dissociative electron attachment to gas-phase LaCl₂(SH) yielding Cl⁻ and LaCl(SH) was studied in ωB97M-V//ωB97X-D3(BJ) (remark: not checked against measurements), where its thermochemical threshold energy at 0 K equals 1.85 eV.
Within r2SCAN meta-GGA, a Zn atom (bonded to 4 O; 2.30 Å from the defect) at interstitial H (charge +1; as a hydroxyl; nearest metals Zn at 2.3 Å, Zn at 2.4 Å, In at 2.7 Å, In at 2.8 Å and Ga at 2.9 Å) in amorphous oxide with a metal composition of In:Ga:Zn = 4:2:3 (remark: not checked against measurements; a learned potential made the glass; the structure isn't a minimum in HSE06; includes a lasting rearrangement of the glass; without the cell's charged background, about 0.2 eV higher per unit of positive charge; with the core hole its sign may differ) is found to have an initial-state Zn 1s binding-energy shift (relative to its element's mean in the defect-free film) of 0.12 eV and an initial-state Zn 1s binding-energy shift (relative to the same atom without the defect) of -0.23 eV.
Within HISS, the carbon interstitial (C_i) in the vicinity of the SiO₂–4H-SiC(112̄0) interface (0.8 Å into the amorphous SiO2 from interface 1, bonded to 1 C + 1 O at charge +2, bonded to 1 C + 1 O + 1 Si at charge 0, Fermi level at the VBM of 4H-SiC, against graphite) (remark: one site in one model; not checked against measurements) is found to have a formation energy (charge +2) of -1.84 eV, a formation energy (charge +1) of 0.42 eV and a formation energy (charge 0) of 1.30 eV.
Within B2GP-PLYP-D3(BJ)//ωB97X-D3(BJ), the reaction SnH(OH)₃(g) + e⁻ → SnH(OH)₂(g) + OH⁺(g) + 2e⁻ (remark: not checked against measurements) is found to have a thermochemical threshold energy at 0 K of 16.82 eV.
Within DFT (PBEsol), the band of the bend of SiH bonded to three Si (2 modes per cell) at the reacting site after the step NH3(g) → NH2* + H* (at two bonded surface atoms (bare Si and bare Si)) on Si(110) surface with all other sites capped by H (cell area 1.3 nm²) (remark: not checked against measurements; the product may have lower forms; rough, from few k-points) is found to have an infrared intensity (per cell, summed over both in-plane directions) of 490 km/mol.
Within HSE06 hybrid DFT, wurtzite Ga₀.₇₅Sc₀.₂₅N with 16.7% B on the cation sublattice (zero stress, one Ga₂₈Sc₁₂B₈N₄₈ special quasirandom structure (SQS)) (remark: the same calculation in r2SCAN+rVV10 missed its lab check) is found to have an optical permittivity perpendicular to c of 5.45 and an optical permittivity along c of 5.57.
V_Se–V_Se (adjacent, same plane) in free-standing 1T-SnSe₂ monolayer was studied in r2SCAN+rVV10 (remark: a shallow level, mostly set by the cell's size; depends on the cell's size; such values missed their lab check), where its transition level above valence band (+2/+1) equals 0.28 eV, its transition level below conduction band (+2/+1) equals 0.83 eV and its transition level relative to the vacuum level (+2/+1) equals -6.06 eV.
ion-pair production in the gas phase (e + Zn(GeH₃)Cl → Zn(GeH₃)⁺ + Cl⁻ + e) was studied in CCSD(T)//ωB97X-D3(BJ) (remark: not checked against measurements), where its thermochemical threshold energy at 0 K equals 7.92 eV.
Within RPBE ΔSCF on r2SCAN+rVV10 geometries, a surface Ru atom (bonded to H, 6 Al and 4 Ru; 0.1 Å above the adsorbate-free surface's top heavy atom) beside reacted AlHMe2 (split into C2H6Al (on Ru) and H (on Ru)) on bare RuAl(110) (coverage 1.00 per nm²) (remark: its lab check passed, but had no case like this; other products may be lower) is found to have a core-level Ru 3d5/2 binding-energy shift (relative to the substrate's own line) of -0.06 eV.
N on O's site next to interstitial H in monoclinic HfO2 in P21/c (on the O site with 3 Hf neighbours at a mean 2.08 Å, net spin 1 μB at charge +1 and 0 μB at charge 0) was studied in HISS (remark: one charge is never the lowest (negative U); such barriers missed their lab check, and real ones can be far lower), where its classical capture barrier from the configuration-coordinate curves (electron capture at charge +1) equals 1.91 eV and its Marcus capture barrier (electron capture at charge +1) equals 2.08 eV.
the reaction Ni(Cp)* → Ni* + (Cp)* on Al/Ni-terminated NiAl(110) was studied in RPBE//rev-vdW-DF2 (remark: this method puts whole depositions too far uphill), where its reaction energy (each species adsorbed separately) equals 1.80 eV.
Within ωB97M-V/SMD//B3LYP-D4, the aqueous cleavage of the Ge-O bond of Ge(OH)3-OGe(OH)3 (a cluster model of GeO2) by HF2⁻ (3 further explicit waters, etchant at 1 mol/L, associative path) (remark: this method missed its lab check) is found to have a Gibbs energy of the reactant complex relative to the separated reactants (25 °C) of -2.8 kJ/mol, a Gibbs energy of the first transition state relative to the separated reactants (Ge-F forms, 25 °C) of 12.6 kJ/mol, a Gibbs energy of the first intermediate relative to the separated reactants (adduct, 25 °C) of 6.9 kJ/mol, a Gibbs energy of the second transition state relative to the separated reactants (H transfer, 25 °C) of 11.0 kJ/mol, a Gibbs energy of the second intermediate relative to the separated reactants (adduct, 25 °C) of 10.5 kJ/mol and a Gibbs energy of the third transition state relative to the separated reactants (Ge-O breaks, 25 °C) of 18.9 kJ/mol.